DFT results

crystal & symmetry & theory & ⟨v_F²⟩^(1/2) [×10⁶ m/s] & logarithmic moment ω$_{ln}$ of the Eliashberg function [meV] & λ-weighted rms phonon frequency √⟨ω²⟩ [meV] & λ⟨(ħω)²⟩ [meV²] & phonon energy ħω where cumulative λ(ω) reaches λ/2 [meV] & energy of the highest-frequency phonon mode [meV] \\
\hline
Y$_{3}$Mg$_{3}$RhCuZn & #174 & DFT-r2SCAN & 0.38 & 12 & 15 & 110 & 13 & 34 \\
BaPd5 & P6/mmm & DFT-r2SCAN & 0.38 & 9.5 & 12 & 56 & 9.7 & 30 \\
Cr3Si-type Mo$_{3}$Si & - & DFT-r2SCAN & 0.66 & 25 & 27 & 310 & 25 & 44 \\
Y5Zr3Ni16As12 & P-62m & DFT-PBEsol & 0.15 & 17 & 19 & 140 & 17 & 40 \\
WPt & #51 & PBEsol with spin–orbit coupling & 0.43 & 17 & 18 & 130 & 17 & 25 \\
ZrTiTe$_{4}$ & #10 & PBEsol with spin–orbit coupling & 0.45 & 13 & 16 & 97 & 15 & 33 \\
Zr$_{3}$GeN & #63 & DFT-r2SCAN & 0.39 & 23 & 29 & 300 & 22 & 67 \\
Zr$_{2}$Ga$_{3}$ & #43 & DFT-r2SCAN & 0.41 & 17 & 19 & 130 & 18 & 31 \\
Y$_{2}$HfN$_{3}$ & #71 & DFT-r2SCAN & 0.91 & 33 & 43 & 730 & 43 & 72 \\
Zr3AlN & Cmcm & DFT-r2SCAN & 0.42 & 23 & 28 & 300 & 21 & 63 \\
PdAuBi2 & P-3m1 & PBEsol with spin–orbit coupling & 0.81 & 7.4 & 9.0 & 39 & 7.7 & 22 \\
Mo$_{2}$RhPt & #25 & DFT-r2SCAN & 0.62 & 21 & 22 & 180 & 22 & 33 \\
Ti$_{3}$TaC$_{4}$ & #221 & PBEsol with spin–orbit coupling & 0.64 & 43 & 55 & 1100 & 42 & 100 \\
Zr3GaN & Cmcm & DFT-r2SCAN & 0.43 & 21 & 26 & 270 & 20 & 64 \\
Y2Ga3Si & Pmm2 & DFT-r2SCAN & 0.65 & 11 & 16 & 130 & 10 & 47 \\
NiPtSi$_{2}$ & #11 & DFT-r2SCAN & 0.54 & 19 & 25 & 270 & 18 & 53 \\
LaTe$_{3}$ & #63 & PBEsol with spin–orbit coupling & 1.27 & 9.7 & 11 & 55 & 9.9 & 19 \\
Cr3Si-type Mo$_{3}$Sn & - & PBEsol with spin–orbit coupling & 0.53 & 21 & 22 & 220 & 23 & 34 \\